DFT results

In4Ga2Se5S (space group P3m1), at 8 GPa
functional: B1WC
theoretical electronic band gap: 1.50 eV

C10H6S2 (space group P-1), at 2 GPa
functional: vdW-DF2
theoretical electronic band gap: 2.14 eV

CoPO (space group P213)
functional: CAM-B3LYP
theoretical electronic band gap: 5.97 eV

Rb2LiAsF6 (space group Fm-3m), uniaxial ε_[001] = -3.6%, ε_⊥ = 0
functional: M06-SX
theoretical electronic band gap: 6.58 eV